First-principles data

Within r²SCAN, Tl2Pb2O3 [#14] is found to have a total magnetic moment per atom of 0.00 μB per atom.

Within r²SCAN, ReOsB4 [#51] is found to have a total magnetic moment per atom of 0.00 μB per atom.

Within r2SCAN+rVV10, Ac2SnO [P4/nmm] is found to have a total magnetic moment per atom of 0.00 μB per atom.

Within r2SCAN+rVV10, CaPbSnSe3 [#156] is found to have a total magnetic moment per atom of 0.00 μB per atom.

bixbyite In2O3 [#206] was studied in HSE, where its total magnetic moment per atom equals 0.00 μB per atom.

Within r²SCAN, La3Pd4 [#148] is found to have a total magnetic moment per atom of 0.00 μB per atom.

Within r²SCAN, Se2S [#13] is found to have a total magnetic moment per atom of 0.00 μB per atom.

CaSn4Se5 [#87] was studied in r2SCAN+rVV10, where its total magnetic moment per atom equals 0.00 μB per atom.

Within r²SCAN, Zr7Fe22 [#225] is found to have a total magnetic moment per atom of 1.59 μB per atom.

TmYO2(O2) [#8] was studied in r²SCAN (remark: 4f moments left out), where its total magnetic moment per atom equals 0.00 μB per atom.

Within r²SCAN, Tl2AlHf(AsO4)3 [#198] is found to have a total magnetic moment per atom of 0.00 μB per atom.

TaPdPt2 [#59] was studied in r²SCAN, where its total magnetic moment per atom equals 0.00 μB per atom.

Within optB86b-vdW, Y2Te3 [#131] is found to have a total magnetic moment per atom of 0.00 μB per atom.

Within r2SCAN+U, MoO [#131] is found to have a total magnetic moment per atom of 0.00 μB per atom.

Within GGA-PBEsol, Pt2B [#194] is found to have a total magnetic moment per atom of 0.00 μB per atom.

Within GGA-PBEsol, Ru4Os5Ga3Al3Si9 [#2] is found to have a total magnetic moment per atom of 0.00 μB per atom.

Sr4SnO6 [#167] was studied in HSE, where its total magnetic moment per atom equals 0.00 μB per atom.

ZnSiSb2 [I-42d] was studied in r2SCAN+rVV10, where its total magnetic moment per atom equals 0.00 μB per atom.

Within r²SCAN, Nb2CN [#141] is found to have a total magnetic moment per atom of 0.00 μB per atom.

Within r²SCAN, Ti3Mo [Fm-3m] is found to have a total magnetic moment per atom of 0.67 μB per atom.

Within r²SCAN, K4CaP14 [#1] is found to have a total magnetic moment per atom of 0.00 μB per atom.

Within r2SCAN+rVV10, In2ZrSe3 [#11] is found to have a total magnetic moment per atom of 0.00 μB per atom.

Sr2RuC18H18Br6 [#147] was studied in r2SCAN+rVV10, where its total magnetic moment per atom equals 0.00 μB per atom.

Within GGA-PBEsol, CsIn2SbAs [#59] is found to have a total magnetic moment per atom of 0.00 μB per atom.